Calculated properties

B-Ta2O5, C interstitial (C_i) by HSE06 hybrid DFT → transition level above valence band (+4/+2) 3.21 eV, transition level below conduction band (+4/+2) 1.49 eV, transition level above valence band (+2/0) 3.45 eV, transition level below conduction band (+2/0) 1.25 eV, transition level above valence band (0/-1) 3.93 eV, transition level below conduction band (0/-1) 0.78 eV
Cu2InAlTe4 (I-42m, #121), vacancy on the Te sublattice (V_Te) by r²SCAN+rVV10 with HSE06 band edges (remark: further charges may be stable) → transition level above valence band (0/-2) 1.07 eV, transition level below conduction band (0/-2) 0.12 eV
cubic BAs, complex of an As antisite on the B site and Si at the B position (As_B–Si_B) by r2SCAN meta-GGA → transition level above valence band (+3/+2) 0.07 eV, transition level above valence band (+2/+1) 0.55 eV, transition level above valence band (+1/0) 1.08 eV, transition level above valence band (0/-1) 1.28 eV
lithium niobate-type MgTiO3, Gd at the Mg position (Gd_Mg) by HSE06 hybrid DFT (remark: further charges may be stable; 4f levels left out) → transition level above valence band (+1/0) 4.44 eV, transition level below conduction band (+1/0) 0.68 eV
triclinic Mg2B2O5, Ge at the B position (Ge_B), 2i site at (0.16, 0.12, 0.83) by HSE06 hybrid DFT → transition level above valence band (+1/-1) 3.76 eV, transition level below conduction band (+1/-1) 3.42 eV
HfZrO4 (Pc), Mg on Hf's site next to Y on Zr's site, an ordered alloy by r2SCAN meta-GGA → transition level above valence band (-1/-3) 0.53 eV
baddeleyite (ZrO2), complex of Cl at the O position and Ga at the Zr position (Cl_O–Ga_Zr) by r2SCAN meta-GGA (remark: the host may rearrange around Cl_O–Ga_Zr(+4)) → transition level above valence band (+4/0) -0.01 eV
antiferrodistortive SrTiO3, H interstitial (H_i) by r²SCAN with HSE06 band edges (remark: By its imaginary polar vibration the perfect crystal would distort at 0 K, and these numbers are for the undistorted form) → transition level above valence band (+1/0) 3.38 eV, transition level below conduction band (+1/0) 0.00 eV
CaZrGeO5 (P-1, #2), Nb at the Zr position (Nb_Zr), at (0, 0, 0), Wyckoff 1a by DD-RSH-CAM → transition level above valence band (+1/0) 4.70 eV, transition level below conduction band (+1/0) 2.62 eV, transition level above valence band (-2/-3) 6.96 eV, transition level below conduction band (-2/-3) 0.37 eV
Cu2Ga2Te3S (C2, #5), Mg at the Cu position (Mg_Cu) by HSE06 hybrid DFT → transition level above valence band (+1/0) 1.47 eV, transition level below conduction band (+1/0) 0.01 eV
rock-salt BaTe (Fm-3m), O on Te's site by HSE06 hybrid DFT → transition level above valence band (+2/0) 0.23 eV, transition level below conduction band (+2/0) 2.07 eV
wurtzite ZnO (P6_3mc, #186), Au at the Zn position (Au_Zn) by r²SCAN with HSE06 band edges → transition level above valence band (+1/0) 0.83 eV, transition level below conduction band (+1/0) 1.70 eV, transition level above valence band (0/-1) 1.65 eV, transition level below conduction band (0/-1) 0.88 eV; vs experimental value: ZnO (P63mc): defect level above the valence band = 0.45 eV (for Au, acceptor, photoluminescence), defect level above the valence band = 450 meV (for Au, acceptor, on Zn site)
YBi(PO4)2 (I-4m2, #119), Pb at the Bi position (Pb_Bi) by r²SCAN with HSE06 band edges → transition level above valence band (+1/0) 1.32 eV, transition level below conduction band (+1/0) 4.92 eV, transition level above valence band (0/-1) 1.48 eV, transition level below conduction band (0/-1) 4.76 eV
In3AlSb4 (P-43m, #215), vacancy on the Al sublattice (V_Al) by HSE06 hybrid DFT (remark: further charges may be stable) → transition level above valence band (+3/+1) 0.12 eV, transition level below conduction band (+3/+1) 0.72 eV, transition level above valence band (+1/-3) 0.52 eV, transition level below conduction band (+1/-3) 0.32 eV
monoclinic HfO2 (P21/c), interstitial N next to interstitial N by HSE06 hybrid DFT (remark: the host may rearrange around N_i–N_i(-4); N_i–N_i(-4) may not be converged) → transition level above valence band (-2/-4) 4.01 eV, transition level below conduction band (-2/-4) 1.68 eV
MoO3 (Pna2_1, #33), S at the O position (S_O), at (0.2, 0.29, 0.46), Wyckoff 4a by r²SCAN with HSE06 band edges (remark: further charges may be stable) → transition level above valence band (+4/+2) 2.37 eV, transition level below conduction band (+4/+2) 0.71 eV, transition level above valence band (+2/0) 2.46 eV, transition level below conduction band (+2/0) 0.62 eV